Crystal	System	Method	Remark	Zero-point correction to the reaction energy (from the free gas and the empty glass) [eV]
Si4O5N2 glass	reaction Si-N + HBr → Si-Br + H-N of one molecule with one Si-N bond, one representative bond, length 1.73 Å, reacting Si center with 2 O and 2 N neighbors, departing N with 3 Si at 123° and 125° relative to the bond	r2SCAN+rVV10	a learned potential made the glass; the attacked bond doesn't fully break	0.17